We ran rev-vdW-DF2 on Ga3NPAs (P3m1) and found that its DOS within ~0.2 eV of EF is 0.091 states/eV per atom.
We ran HSE12s on C₅Ti₄Zr (I4/m) (on the lattice of TaTi4C5) and found that its DOS within ~0.2 eV of EF is 0.099 states/eV per atom.
When MgScInZn (Pmmm) is calculated with OFR2, the DOS within ~0.2 eV of EF is 0.498 states/eV per atom and the mean Fermi velocity ⟨vF⟩ is 6.274 10⁵ m/s.
When SrCuGe (P63/mmc) (+1.6% biaxial strain in the (11-20) plane, other dimensions held) is calculated with r2SCAN meta-GGA, the DOS within ~0.2 eV of EF is 0.713 states/eV per atom, the E_strain is 4.592 meV/atom and the average in-plane normal stress (+ tensile, − compressive) is 1.911 GPa.
We ran rMS-RPBEl on AuCuSnZr (F4̄3m) and found that its DOS within ~0.2 eV of EF is 0.411 states/eV per atom.
When Au₂CuInSn₂ (R3m) (on the lattice of AgInAu2Sn2) is calculated with DFT (PBEsol), the DOS within ~0.2 eV of EF is 0.336 states/eV per atom, the isotropically averaged Drude plasma energy is 6.123 eV, the intraband plasma frequency ωp (E ∥ ab) is 6.197 eV, the c-axis Drude plasma frequency is 5.971 eV, the ρ × λ (directional average) is 13.15 10⁻¹⁶ Ω m² and the product of resistivity and electron mean free path in the ab plane is 12.92 10⁻¹⁶ Ω m².
When As₃BIn₄Sb₂ (Cm) is calculated with HSE06 hybrid DFT, the DOS within ~0.2 eV of EF is 0.036 states/eV per atom.
We ran DFT (PBEsol) on ScNi2Al (P63/mmc) and found that its DOS within ~0.2 eV of EF is 0.770 states/eV per atom, its Voigt–Reuss–Hill shear modulus is 47.48 GPa, its VRH Young's modulus is 127.1 GPa, its c11 is 204.8 GPa, its c12 is 110.3 GPa and its c13 is 93.29 GPa.
We ran N12 on AgAuRb₂Te₂ (P6̄m2) (on the lattice of K2AgAuTe2) and found that its DOS within ~0.2 eV of EF is 0.030 states/eV per atom.
We ran WC on CuInSn₂ (P4/mmm) and found that its DOS within ~0.2 eV of EF is 0.437 states/eV per atom.
We ran HSE06 hybrid DFT on Cu6In2N (Fm-3m) (remark: doubtful) and found that its DOS within ~0.2 eV of EF is 0.363 states/eV per atom.
We ran DFT-LDA on AsBGaSb (Pmm2) (at 3 GPa) and found that its DOS within ~0.2 eV of EF is 0.048 states/eV per atom.
When Fe₆PbSi (P4/mmm) is calculated with r2SCAN meta-GGA (remark: doubtful: it relaxed to a cell whose proportions differ from the given one's by over 8%), the DOS within ~0.2 eV of EF is 0.512 states/eV per atom, the electron spin polarization in an energy window around EF is -37.64 %, the Voigt–Reuss–Hill shear modulus is 35.38 GPa, the VRH Young's modulus is 98.21 GPa, the c11 is 174.3 GPa and the c12 is 164.9 GPa.
We ran r²SCAN+SOC on GaLi₂ (Cmcm) (+2% uniaxial strain along [010], other dimensions held) and found that its DOS within ~0.2 eV of EF is 0.218 states/eV per atom, its E_strain is 1.112 meV/atom and its uniaxial stress (tension positive) is 1.095 GPa.
When CaCd₃ (Pm3̄m) is calculated with PBEsol+D3(BJ), the DOS within ~0.2 eV of EF is 0.545 states/eV per atom and the mean Fermi velocity ⟨vF⟩ is 8.053 10⁵ m/s.
When Pd₅Rh (P4/mmm) (-3% biaxial strain in the (100) plane, other dimensions held) is calculated with DFT (PBEsol), the DOS within ~0.2 eV of EF is 1.833 states/eV per atom, the E_strain is 43.02 meV/atom and the average in-plane normal stress (+ tensile, − compressive) is -17.48 GPa.
We ran DFT (PBEsol) on Y4Ge2N (I4/mmm) and found that its DOS within ~0.2 eV of EF is 0.717 states/eV per atom, its Voigt–Reuss–Hill shear modulus is 49.73 GPa, its VRH Young's modulus is 125.7 GPa, its c11 is 191.0 GPa, its c12 is 28.13 GPa and its c13 is 50.13 GPa.
When AlH₆Y (R3̄m) is calculated with DFT-LDA, the DOS within ~0.2 eV of EF is 0.065 states/eV per atom.
We ran r2SCAN meta-GGA on PbSi₃ (P4̄m2) and found that its DOS within ~0.2 eV of EF is 0.042 states/eV per atom.
We ran r²SCAN+SOC on AlAsGa₃N₃ (P3m1) (+2.4% shear strain between [1-100] and [11-20]) and found that its DOS within ~0.2 eV of EF is 0.101 states/eV per atom, its E_strain is 1.493 meV/atom and its tangential stress is 1.679 GPa.
When La2RuC (Immm) is calculated with r2SCAN meta-GGA, the DOS within ~0.2 eV of EF is 0.739 states/eV per atom, the mean Fermi velocity ⟨vF⟩ is 4.176 10⁵ m/s, the isotropically averaged Drude plasma energy is 4.003 eV and the ρ × λ (directional average) is 15.43 10⁻¹⁶ Ω m².
We ran HSE06 hybrid DFT on AuCuPt₂ (P4/mmm) (on the lattice of Ni2AuCu) and found that its DOS within ~0.2 eV of EF is 0.579 states/eV per atom and its mean Fermi velocity ⟨vF⟩ is 5.512 10⁵ m/s.
When CuInZnZr (F4̄3m) is calculated with AM05, the DOS within ~0.2 eV of EF is 0.371 states/eV per atom and the mean Fermi velocity ⟨vF⟩ is 4.469 10⁵ m/s.
When CHf₄N₃ (Cmmm) (on the lattice of Ti4CN3) is calculated with DFT (PBEsol), the DOS within ~0.2 eV of EF is 0.222 states/eV per atom.